PdPuOTe₂ [No. 129] / r²SCAN / formation enthalpy: -1.63 eV per atom
BaPd₃Au₂ [No. 191] / r²SCAN / avg. Bader charge (Ba): 1.38 e / avg. Bader charge (Pd): -0.20 e / avg. Bader charge (Au): -0.39 e
BaLa2Cr2O7 [I4/mmm] / r²SCAN+U / energy above hull (E_hull): 0.0 meV atom⁻¹ / ρ: 6.66 g/cm³
ScTiCu₄ [No. 123] / r²SCAN / theoretical energy band gap: 0.00 eV
CsRb₂OCl [No. 38] / r²SCAN+rVV10 / avg. Bader charge (Cs): 0.76 e / avg. Bader charge (Rb): 0.80 e / avg. Bader charge (O): -1.50 e / avg. Bader charge (Cl): -0.86 e
Mg₂RhZn₃ [No. 166] / r²SCAN / DOS at the Fermi level: 0.38 per eV per atom
SmTe₂ [No. 129] / r²SCAN+rVV10 / real relative permittivity (n² − k²) at 633 nm: 5.4 / ε″(633 nm): 4.1
Sc₄Os₇Ge₆ [No. 229] / r²SCAN (remark: metallic, and in good metals electrons carry most of the heat) / Pugh's ductility index (B/G): 2.20 / longitudinal elastic wave velocity (v_l): 5.17 km/s / shear wave velocity: 2.75 km/s / average speed of sound: 3.07 km/s / Debye temperature: 365 K / κ_L,min: 0.94 W m⁻¹ K⁻¹